Computed values

* wurtzite gallium(III) nitride in P6$_3$mc, No. 186, defect pair of an As substitutional on N and a Sc substitutional on Ga (AsN–ScGa), charge +2, spin 1, about Cs symmetry, nucleus: Ga with 4 N at 1.92 to 1.97 Å, 5.01 Å from the atom with the most spin, mean of 2 alike: HSE06 quadrupole coupling eQVzz/h of ⁶⁹Ga 12.5 MHz, field-gradient asymmetry η 0.68, net spin on the atom (in its Voronoi cell) 0.005 electrons, net s spin on the atom (in its PAW sphere) -0.001 electrons, net p spin on the atom (in its PAW sphere) 0.005 electrons, net d spin on the atom (in its PAW sphere) 0.004 electrons
* β-gallium(III) oxide, defect pair of a Be substitutional on Ga and an O vacancy (BeGa–VO), charge 0, spin 1/2, on the Ga site with 4 O at a mean 1.84 Å and the O site with 3 Ga at a mean 1.91 Å, about Cs symmetry, nucleus: Ga with 5 O at 1.93 to 2.07 Å, with the most spin, mean of 2 alike: DD-PBE0 on HSE06 geometries (remark: this charge is never the stable one) quadrupole coupling eQVzz/h of ⁶⁹Ga 23.8 MHz, net spin on the atom (in its Voronoi cell) 0.242 electrons